First-principles data

a-Ga-Zn-O (cation ratio Ga:Zn = 1:2), O atom (neighbours Zn at 1.82 Å (which has 3 O), Ga at 1.87 Å (4 O), Zn at 1.97 Å (4 O); 3.85 Å from the defect) at an O vacancy with one H 2.1 Å away (charge +1; as H on metal; the missing O was bonded to 3 Ga; the metals nearest to the vacant site are Ga at 1.9 Å, Ga at 2.2 Å, Ga at 2.4 Å, Zn at 2.6 Å and Zn at 2.7 Å) by HSE06 on r²SCAN geometries (remark: such values missed their lab check; a learned potential made the glass) -> ¹⁷O NMR quadrupolar coupling parameter C_Q 4.50 MHz, asymmetry parameter η of the electric field gradient tensor 0.19
non-crystalline In–Ga–Zn oxide with [In]:[Ga]:[Zn] = 1:2:1, O atom (bonded to 1 In, 2 Ga and 1 Zn; 3.87 Å from the defect) at an O vacancy with one H 2.4 Å away (charge -1; as H on metal; the missing O was bonded to 3 Ga; the metals nearest to the vacant site are Ga at 1.4 Å, Zn at 2.0 Å, Ga at 2.3 Å, Zn at 3.0 Å and Ga at 3.2 Å) by HSE06 on r²SCAN geometries (remark: such values missed their lab check; a learned potential made the glass; metals trap two of the electrons, and in HSE06 such forms are almost never as stable as charge +1) -> ¹⁷O NMR quadrupolar coupling parameter C_Q 2.62 MHz
amorphous In-Zn oxide (In:Zn = 1:3), O atom (bonded to 3 In and 1 Zn at 2.13 to 2.28 Å), defect-free, quenched sample 5 by LAK on r²SCAN geometries (remark: such values missed their lab check; a learned potential made the glass) -> ¹⁷O NMR quadrupolar coupling parameter C_Q -2.68 MHz
a-Ga-Zn-O (cation ratio Ga:Zn = 5:1), O atom (bonded to 3 Ga; 3.07 Å from the defect) at an O vacancy with one H 3.9 Å away (charge +1; as H on metal; the missing O was bonded to 3 Ga; the metals nearest to the vacant site are Ga at 1.8 Å, Ga at 2.1 Å, Ga at 2.4 Å, Ga at 2.9 Å and Ga at 3.2 Å) by LAK on r²SCAN geometries (remark: such values missed their lab check; a learned potential made the glass) -> ¹⁷O NMR quadrupolar coupling parameter C_Q 5.71 MHz
amorphous In-Zn oxide (In:Zn = 1:1), O atom (bonded to 3 In; 2.93 Å from the defect) at interstitial H (charge +1; as a hydroxyl; nearest metals Zn at 2.5 Å, In at 2.6 Å, In at 2.6 Å, In at 2.7 Å and In at 3.1 Å) by HSE06 on r²SCAN geometries (remark: such values missed their lab check; a learned potential made the glass; includes a lasting rearrangement of the glass) -> ¹⁷O NMR quadrupolar coupling parameter C_Q 5.88 MHz
amorphous In-Ga-Zn oxide (In:Ga:Zn = 1:1:4), O atom (bonded to 4 Zn at 1.90 to 2.09 Å), defect-free, quenched sample 5 by LAK on r²SCAN geometries (remark: such values missed their lab check; a learned potential made the glass) -> ¹⁷O NMR quadrupolar coupling parameter C_Q -2.13 MHz
a-Ga-Zn-O (cation ratio Ga:Zn = 2:1), O atom (bonded to 2 Ga and 1 Zn; 2.68 Å from the defect) at an O vacancy (charge 0; the missing O was bonded to 3 Ga; nearest metals Ga at 1.6 Å, Ga at 1.7 Å, Zn at 3.4 Å, Zn at 3.4 Å and Ga at 3.5 Å) by LAK on r²SCAN geometries (remark: such values missed their lab check; a learned potential made the glass; includes a lasting rearrangement of the glass) -> ¹⁷O NMR quadrupolar coupling parameter C_Q 4.72 MHz
amorphous In-Ga oxide (In:Ga = 1:5), O atom (bonded to 1 In and 2 Ga; 3.22 Å from the defect) at interstitial H (charge -1; as H on metal; nearest metals Ga at 1.6 Å, Ga at 2.3 Å, Ga at 2.4 Å, Ga at 2.8 Å and Ga at 3.0 Å) by LAK on r²SCAN geometries (remark: such values missed their lab check; a learned potential made the glass; usually not the lowest form at this charge) -> ¹⁷O NMR quadrupolar coupling parameter C_Q 5.31 MHz
non-crystalline In–Ga–Zn oxide with [In]:[Ga]:[Zn] = 1:3:6, O atom (bonded to 2 Ga and 1 Zn at 1.83 to 1.96 Å), quenched, defect-free, sample ID 6 by LAK on r²SCAN geometries (remark: such values missed their lab check; a learned potential made the glass) -> ¹⁷O NMR quadrupolar coupling parameter C_Q 4.76 MHz
amorphous InGaZnO4 (cooled at 3 K/ps), O atom (bonded to 2 Ga and 2 Zn at 1.88 to 2.17 Å), defect-free, quenched sample 6 by r²SCAN with semicore states (remark: such values missed their lab check; a learned potential made the glass) -> ¹⁷O NMR quadrupolar coupling parameter C_Q 3.37 MHz
amorphous In-Ga oxide (In:Ga = 2:1), O atom (bonded to 2 In and 1 Ga; 3.86 Å from the defect) at an O vacancy holding two H (charge 0; as two H on metals; the missing O was bonded to 1 In and 2 Ga; nearest metals Ga at 2.0 Å, Ga at 2.1 Å, In at 2.4 Å, In at 2.9 Å and Ga at 3.6 Å) by LAK on r²SCAN geometries (remark: such values missed their lab check; a learned potential made the glass) -> ¹⁷O NMR quadrupolar coupling parameter C_Q 4.97 MHz
a-Ga-Zn-O (cation ratio Ga:Zn = 1:5), O atom (bonded to 4 Zn at 1.96 to 2.03 Å) (the highest in coupling of 3 such), quenched, defect-free, sample ID 7 by r²SCAN with semicore states (remark: such values missed their lab check; a learned potential made the glass) -> ¹⁷O NMR quadrupolar coupling parameter C_Q -2.30 MHz
non-crystalline In–Ga–Zn oxide with [In]:[Ga]:[Zn] = 2:3:1, O atom (bonded to 2 In and 2 Zn; 2.91 Å from the defect) at an O vacancy (charge 0; the missing O was bonded to 3 In; nearest metals In at 1.8 Å, In at 2.0 Å, In at 2.5 Å, Zn at 3.4 Å and Ga at 3.5 Å) by r²SCAN (remark: such values missed their lab check; a learned potential made the glass) -> ¹⁷O NMR quadrupolar coupling parameter C_Q 2.54 MHz, asymmetry parameter η of the electric field gradient tensor 0.20
amorphous In-Zn oxide (In:Zn = 5:1), O atom (bonded to 3 In at 2.09 to 2.14 Å), defect-free, quenched sample 5 by r²SCAN with semicore states (remark: such values missed their lab check; a learned potential made the glass) -> ¹⁷O NMR quadrupolar coupling parameter C_Q 4.67 MHz
a-In-Zn-O (cation ratio In:Zn = 1:2), O atom (bonded to 3 In and 1 Zn; 3.86 Å from the defect) at interstitial H (charge -1; as H on metal; nearest metals Zn at 1.9 Å, In at 1.9 Å, Zn at 1.9 Å, Zn at 3.2 Å and Zn at 3.2 Å) by LAK on r²SCAN geometries (remark: such values missed their lab check; a learned potential made the glass; usually not the lowest form at this charge; includes a lasting rearrangement of the glass) -> ¹⁷O NMR quadrupolar coupling parameter C_Q 1.29 MHz
amorphous In-Ga oxide (In:Ga = 1:2), O atom (bonded to 2 In and 1 Ga; 3.53 Å from the defect) at an O vacancy (charge +2; the missing O was bonded to 2 In and 1 Ga; nearest metals In at 1.6 Å, Ga at 2.6 Å, In at 2.6 Å, Ga at 3.1 Å and Ga at 3.6 Å) by r²SCAN (remark: such values missed their lab check; a learned potential made the glass; includes a lasting rearrangement of the glass) -> ¹⁷O NMR quadrupolar coupling parameter C_Q 5.32 MHz, asymmetry parameter η of the electric field gradient tensor 0.38
a-Ga-Zn-O (cation ratio Ga:Zn = 1:1), O atom (bonded to 1 Ga and 2 Zn; 3.88 Å from the defect) at interstitial H (charge +1; as a hydroxyl; nearest metals Zn at 2.5 Å, Ga at 2.5 Å, Ga at 2.5 Å, Ga at 2.6 Å and Zn at 2.8 Å) by HSE06 on r²SCAN geometries (remark: such values missed their lab check; a learned potential made the glass; includes a lasting rearrangement of the glass) -> ¹⁷O NMR quadrupolar coupling parameter C_Q 5.52 MHz
a-In-Zn-O (cation ratio In:Zn = 2:1), O atom (bonded to 2 In and 2 Zn at 1.99 to 2.20 Å), quenched, defect-free, sample ID 5 by r²SCAN with semicore states (remark: such values missed their lab check; a learned potential made the glass) -> ¹⁷O NMR quadrupolar coupling parameter C_Q 3.89 MHz
amorphous In-Ga-Zn oxide (In:Ga:Zn = 1:4:1), O atom (bonded to 1 In and 3 Ga; 3.19 Å from the defect) at interstitial H (charge +1; as a hydroxyl; nearest metals Ga at 2.4 Å, In at 2.8 Å, Ga at 2.8 Å, Ga at 3.0 Å and In at 3.1 Å) by r²SCAN (remark: such values missed their lab check; a learned potential made the glass) -> ¹⁷O NMR quadrupolar coupling parameter C_Q 2.55 MHz, asymmetry parameter η of the electric field gradient tensor 0.47
non-crystalline In–Ga–Zn oxide with [In]:[Ga]:[Zn] = 3:2:1, O atom (bonded to 3 In at 2.03 to 2.11 Å), quenched, defect-free, sample ID 8 by LAK on r²SCAN geometries (remark: such values missed their lab check; a learned potential made the glass) -> ¹⁷O NMR quadrupolar coupling parameter C_Q 5.69 MHz
amorphous In-Ga-Zn oxide (In:Ga:Zn = 2:1:2), O atom (bonded to 1 Ga and 2 Zn at 1.83 to 2.00 Å), defect-free, quenched sample 5 by r²SCAN with semicore states (remark: such values missed their lab check; a learned potential made the glass) -> ¹⁷O NMR quadrupolar coupling parameter C_Q 2.19 MHz
amorphous Ga2O3, O atom (neighbours Ga at 1.86 Å (which has 4 O), Ga at 1.88 Å (4 O), Ga at 1.91 Å (4 O); 3.26 Å from the defect) at an O vacancy holding one H (charge +1; as H on metal; the missing O was bonded to 3 Ga; nearest metals Ga at 1.9 Å, Ga at 2.1 Å, Ga at 2.1 Å, Ga at 3.0 Å and Ga at 3.2 Å) by LAK on r²SCAN geometries (remark: such values missed their lab check; a learned potential made the glass) -> ¹⁷O NMR quadrupolar coupling parameter C_Q 5.77 MHz, asymmetry parameter η of the electric field gradient tensor 0.37
a-In-Ga-O (cation ratio In:Ga = 3:1), O atom (bonded to 2 In and 1 Ga; 2.81 Å from the defect) at interstitial H (charge -1; as H on metal; nearest metals In at 1.9 Å, In at 2.0 Å, Ga at 2.7 Å, In at 3.2 Å and In at 3.2 Å) by HSE06 on r²SCAN geometries (remark: such values missed their lab check; a learned potential made the glass; usually not the lowest form at this charge; includes a lasting rearrangement of the glass) -> ¹⁷O NMR quadrupolar coupling parameter C_Q 6.09 MHz
non-crystalline In–Ga–Zn oxide with [In]:[Ga]:[Zn] = 10:1:1, O atom (bonded to 2 In and 1 Ga; 3.21 Å from the defect) at an O vacancy (charge 0; the missing O was bonded to 3 In and 1 Ga; nearest metals Ga at 1.7 Å, In at 1.9 Å, In at 2.4 Å, In at 2.9 Å and In at 3.5 Å) by LAK on r²SCAN geometries (remark: such values missed their lab check; a learned potential made the glass) -> ¹⁷O NMR quadrupolar coupling parameter C_Q 4.40 MHz
a-In-Ga-O (cation ratio In:Ga = 1:1), O atom (bonded to 2 In and 1 Ga at 1.88 to 2.15 Å), quenched, defect-free, sample ID 6 by LAK on r²SCAN geometries (remark: such values missed their lab check; a learned potential made the glass) -> ¹⁷O NMR quadrupolar coupling parameter C_Q 4.07 MHz
non-crystalline In–Ga–Zn oxide with [In]:[Ga]:[Zn] = 4:1:1, O atom (bonded to 4 In; 2.80 Å from the defect) at an O vacancy (charge 0; the missing O was bonded to 4 In; nearest metals In at 1.8 Å, In at 2.0 Å, In at 2.4 Å, In at 2.7 Å and In at 3.6 Å) by LAK on r²SCAN geometries (remark: such values missed their lab check; a learned potential made the glass; it may ionize in a larger cell) -> ¹⁷O NMR quadrupolar coupling parameter C_Q -3.67 MHz
non-crystalline In–Ga–Zn oxide with [In]:[Ga]:[Zn] = 1:3:2, O atom (bonded to 1 In and 2 Ga; 2.71 Å from the defect) at an O vacancy (charge 0; the missing O was bonded to 2 In, 1 Ga and 1 Zn; nearest metals In at 1.8 Å, Zn at 1.9 Å, In at 2.3 Å, Zn at 3.2 Å and Ga at 3.2 Å) by LAK on r²SCAN geometries (remark: such values missed their lab check; a learned potential made the glass; includes a lasting rearrangement of the glass) -> ¹⁷O NMR quadrupolar coupling parameter C_Q 4.23 MHz